(110)-oriented intermetallic Nb3Rh surface [No. 225], d_slab = 9.0 Å | r²SCAN+SOC | density of states within about 0.2 eV of the Fermi level 0.828 states/eV per atom
iron bismuth hafnium oxide (FeBi2HfO6) [No. 14] | TM | largest spin moment on one atom 3.573 μB
hafnium tin sulfide (HfSnS4) [No. 12], chlorine substitutional on sulfur (next to 2 Hf and 1 Sn), site fraction 1/24 | r²SCAN+D3(BJ) | substitution energy -1.11 eV
α-germanium(II) selenide [No. 62], cobalt substitutional on germanium, site fraction 1/16 | SOGGA11 (remark: doubtful: it includes the strain energy of another functional's geometry) | substitution energy 0.84 eV
gadolinium osmium silicide (GdOs2Si2) [No. 139], molybdenum substitutional on osmium, site fraction 1/10 | DFT-PBEsol | substitution energy 0.94 eV
Mg2Y3Au3In [Cm], Ga substituting for Au (next to 2 In, 4 Mg and 3 Y), 1 in 9 | DFT (r2SCAN) | lattice constant a 7.665 Å | lattice constant b 13.22 Å | lattice constant c 4.025 Å | mean distance from the doped site to its 9 nearest neighbours 2.906 Å | change in volume per atom -0.033 %
tantalum tungsten molybdenum phosphide (TaWMo4P6) [No. 1], neutral molybdenum-site vacancy (site 4 of 4), 36-atom host supercell, chemical potentials taken from the elemental phases | DFT-PBEsol | formation energy 2.21 eV
lutetium chromium oxide (LuCrO4) [No. 141] | OFR2 | density of states within about 0.4 eV of the Fermi level 0.375 states/eV per atom | spin polarisation near the Fermi level 98.42 % | largest spin moment on one atom 0.922 μB
lithium tantalum oxide (Li2TaO3) [No. 12], (010) slab, d_slab = 13.2 Å | hybrid DFT (HSE06) | electron affinity 2.36 eV
Hf5VC2N4 [P3m1], neutral N-on-C antisite (next to 3 Hf and 3 V), 48-atom cell | DFT-PBEsol (remark: doubtful) | net spin moment of the cell 0.183 μB
(010)-oriented BeZn3SeTe3 surface [No. 8], d_slab = 8.3 Å | HISS | calculated smallest direct gap 3.237 eV
YTlSSe [No. 186], tellurium substitutional on selenium, site fraction 1/8 | r²SCAN+rVV10 | calculated widest gap near the Fermi level 1.604 eV | calculated gap between filled and empty levels 1.604 eV
lanthanum nickel silver germanide (La2Ni4AgGe3) [No. 21], arsenic substitutional on germanium (4-fold site), site fraction 1/9 | DFT (r2SCAN) | lattice constant a 5.986 Å | lattice constant b 6.009 Å | lattice constant c 9.695 Å | mean distance from the doped site to its 4 nearest neighbours 2.463 Å | change in volume per atom -0.070 %
MoSi2-type Au2Al [I4/mmm], Mo substituting for Al, 1 in 9 | DFT (r2SCAN) | substitution energy 1.68 eV
(11-20)-oriented ordered Cd0.5Hg0.5Te surface [No. 156], d_slab = 4.6 Å | DFT (r2SCAN) | electron affinity 3.36 eV
NaCrSi2O6 pyroxene, neutral antisite sodium on the chromium sublattice, simulation box of 40 atoms | DFT-PBEsol | net spin moment of the cell 7 μB | largest spin moment on one atom 1.984 μB